Computed values

BiRuLa2O6 (space group R3) / DFT-HSE06 / total magnetic moment per atom 0.1 μ_B/atom
LaVTe₄ (space group P2/m, No. 10) / rVV10 / total magnetic moment per atom 0.2 μ_B/atom